Computed values

Ag1 Cu1 In4 (space group P4/mmm, #123) by DFT-HSE06 → wavenumber of the lowest-lying optical phonon at the Brillouin zone centre (negative if imaginary) 65.62 cm⁻¹
S2 Se4 Zr3 (space group P-3m1, #164), +2% biaxial strain in (0001), no Poisson relaxation by GFN1-xTB (tight binding) (remark: doubtful: it relaxed to a cell whose proportions differ from the given one's by over 8%) → wavenumber of the lowest-lying optical phonon at the Brillouin zone centre (negative if imaginary) 17.70 cm⁻¹
Co1 Sn1 Zn2 (space group P63/mmc, #194) by DFT-r2SCAN → wavenumber of the lowest-lying optical phonon at the Brillouin zone centre (negative if imaginary) 67.39 cm⁻¹
Pb3 Se1 Te5 Zn3 (space group Cm, #8) by rVV10 → wavenumber of the lowest-lying optical phonon at the Brillouin zone centre (negative if imaginary) 23.38 cm⁻¹
CsKO2Cl (space group Cm) by DFT-PBEsol → wavenumber of the lowest-lying optical phonon at the Brillouin zone centre (negative if imaginary) 53.41 cm⁻¹
Ba1 La1 Si2 Zn2 (space group P-3m1, #164), ε_biax = +1% in the (0001) plane by DFT-HSE06 → wavenumber of the lowest-lying optical phonon at the Brillouin zone centre (negative if imaginary) 72.23 cm⁻¹
Ni3 Sn1 (space group I4/mmm, #139), ε_biax = -1% in the (110) plane by DFT-PBEsol → wavenumber of the lowest-lying optical phonon at the Brillouin zone centre (negative if imaginary) 165.3 cm⁻¹
As2 Nb1 Si2 Zr1 (space group P4mm, #99) by PET-OMat-S (machine-learned potential) → wavenumber of the lowest-lying optical phonon at the Brillouin zone centre (negative if imaginary) 100.5 cm⁻¹
RbLiSnCl6 (space group P312), +1.6% biaxial strain in the (0001) plane by PET-OMat-S+D3(BJ) (machine-learned potential) → wavenumber of the lowest-lying optical phonon at the Brillouin zone centre (negative if imaginary) 42.06 cm⁻¹
Al2 Cu1 Pt4 Zn1 (space group Cmmm, #65) by DFT-r2SCAN → wavenumber of the lowest-lying optical phonon at the Brillouin zone centre (negative if imaginary) 22.45 cm⁻¹
Cd2 K1 Mg2 P3 (space group R-3m, #166), using the KMg2Cd2As3 cell parameters by PET-OMat-S (machine-learned potential) → wavenumber of the lowest-lying optical phonon at the Brillouin zone centre (negative if imaginary) 45.03 cm⁻¹
B2 Ir2 La1 N1 (space group I4/mmm, #139), [001] axis strained uniaxially by +0.8% by DFT-HSE06 → wavenumber of the lowest-lying optical phonon at the Brillouin zone centre (negative if imaginary) 103.0 cm⁻¹
Hf2 Nb3 Pt1 (space group R-3m, #166) by DFT-HSE06 → wavenumber of the lowest-lying optical phonon at the Brillouin zone centre (negative if imaginary) 92.95 cm⁻¹
Mg1 Na1 O2 Rb1 (space group C2/c, #15), +3% biaxial strain in (001), no Poisson relaxation by r2SCAN+D3(BJ) → wavenumber of the lowest-lying optical phonon at the Brillouin zone centre (negative if imaginary) 54.34 cm⁻¹, direction-averaged optical dielectric constant 2.827, orientationally averaged refractive index in the long-wavelength limit 1.681
SrScAl2 (space group Amm2) by DFT-PBEsol → wavenumber of the lowest-lying optical phonon at the Brillouin zone centre (negative if imaginary) 112.4 cm⁻¹
In1 Sb1 Sn1 (space group P63mc, #186), [0001] axis strained uniaxially by +1.2% by DFT-PBEsol → wavenumber of the lowest-lying optical phonon at the Brillouin zone centre (negative if imaginary) 48.62 cm⁻¹